Compound, Symmetry, Method, Remark, Energy of mixing from MgTeMoO6 and CaTeMoO6 in the P21212 structure [meV/atom]
CaMgTe2Mo2O12, "P-4, no. 81", HSE, doubtful: it includes the strain energy of another functional's geometry, -2.334